crystal; symmetry; system; method; result
Sc4PAs3; #65; uniaxially strained by +3% along [010], zero transverse strain; AM05; mean density of states in a window of roughly ±0.2 eV centred on EF 0.132 states/eV per atom
DyCuP2; #119; -; hybrid DFT (HSE06); "mean density of states in a window of roughly ±0.2 eV centred on EF 0.199 states/eV per atom; electron spin polarization in an energy window around EF -0.32 %; largest on-site spin moment 5.031 μ_B"
Au4CuGa; #65; -; rev-vdW-DF2; mean density of states in a window of roughly ±0.2 eV centred on EF 0.338 states/eV per atom
In2PtAg; P4/mmm; -; SCAN+rVV10; mean density of states in a window of roughly ±0.2 eV centred on EF 0.302 states/eV per atom
AgCoB; #129; fixed MgCoB cell; MS-PBEl; mean density of states in a window of roughly ±0.2 eV centred on EF 0.446 states/eV per atom
Mg2Pd2Al; Immm; -; HSEsol; mean density of states in a window of roughly ±0.2 eV centred on EF 0.328 states/eV per atom
ZrCuIn2; #123; -; LAK; "mean density of states in a window of roughly ±0.2 eV centred on EF 0.341 states/eV per atom; mean carrier speed at the Fermi energy 6.301 10⁵ m/s"
TiNiCuAl; F-43m; -1% biaxial strain in the (001) plane; DFT-PBEsol; "mean density of states in a window of roughly ±0.2 eV centred on EF 0.508 states/eV per atom; mean carrier speed at the Fermi energy 3.118 10⁵ m/s; strain energy per atom 1.260 meV/atom; avg. in-plane stress (+ = tension) -1.531 GPa"
TiTa2W; #123; -; HISS+SOC; "mean density of states in a window of roughly ±0.2 eV centred on EF 0.942 states/eV per atom; mean carrier speed at the Fermi energy 4.451 10⁵ m/s"
ZrHfNi2Ge4; #99; -; DFT (LDA); mean density of states in a window of roughly ±0.2 eV centred on EF 0.599 states/eV per atom
WRuIrCo; #47; -; mBEEF; "mean density of states in a window of roughly ±0.2 eV centred on EF 0.405 states/eV per atom; mean carrier speed at the Fermi energy 5.436 10⁵ m/s"
LaRuSi3; I4mm; -; DFT-PBEsol; mean density of states in a window of roughly ±0.2 eV centred on EF 0.367 states/eV per atom
W2VMoC4; #160; -; DFT (r2SCAN); mean density of states in a window of roughly ±0.2 eV centred on EF 0.547 states/eV per atom
Ti5Zr; #189; fixed Ti5Ta cell; hybrid DFT (HSE06); mean density of states in a window of roughly ±0.2 eV centred on EF 0.608 states/eV per atom
Ir5Tl; #65; -; DFT (r2SCAN); mean density of states in a window of roughly ±0.2 eV centred on EF 1.046 states/eV per atom
CoMo3; #71; -; r2SCAN+rVV10; "mean density of states in a window of roughly ±0.2 eV centred on EF 0.745 states/eV per atom; mean carrier speed at the Fermi energy 4.578 10⁵ m/s; electron spin polarization in an energy window around EF 6.83 %; largest on-site spin moment 1.840 μ_B"
ZrGa2; #191; [0001]–[11-20] shear strain: +3%; SOGGA; "mean density of states in a window of roughly ±0.2 eV centred on EF 0.190 states/eV per atom; strain energy per atom 4.533 meV/atom; τ_shear 2.822 GPa"
Hf3NbAl2; P-3m1; -; DFT-PBEsol; "mean density of states in a window of roughly ±0.2 eV centred on EF 0.862 states/eV per atom; Voigt–Reuss–Hill shear modulus 60.61 GPa; VRH Young's modulus 157.2 GPa; C11 223.6 GPa; C12 104.0 GPa; C13 72.35 GPa"
Ta2Cu3IrAl2; #99; -; DFT (r2SCAN); mean density of states in a window of roughly ±0.2 eV centred on EF 0.436 states/eV per atom
NiCo2Cd3; #123; -; PBEsol+SOC; "mean density of states in a window of roughly ±0.2 eV centred on EF 1.339 states/eV per atom; largest on-site spin moment 1.023 μ_B; largest orbital moment magnitude on any atom 0.087 μ_B"
Ga3AsSb2; #164; -; DFT-PBEsol; mean density of states in a window of roughly ±0.2 eV centred on EF 0.427 states/eV per atom
WPt2Cu; #123; -; hybrid DFT (HSE06); "mean density of states in a window of roughly ±0.2 eV centred on EF 0.318 states/eV per atom; mean carrier speed at the Fermi energy 7.332 10⁵ m/s"
Au2HgGeTe4; #121; uniaxial [100] strain of +0.5%; r2SCAN+SOC; mean density of states in a window of roughly ±0.2 eV centred on EF 0.100 states/eV per atom
Hf2WPd; P4/mmm; +1.5% uniaxial strain along [110]; hybrid DFT (HSE06); "mean density of states in a window of roughly ±0.2 eV centred on EF 0.538 states/eV per atom; mean carrier speed at the Fermi energy 5.434 10⁵ m/s; strain energy per atom 2.189 meV/atom; uniaxial stress (tension positive) 2.832 GPa"